DFT results

formula & space group & theory & ratio of the DOS at EF to the average DOS on the emptier side & average density of states on the emptier side [per eV per atom] \\
\hline
CsTaTe3 & P63/mmc & r2SCAN meta-GGA & 0.59 & 0.59 \\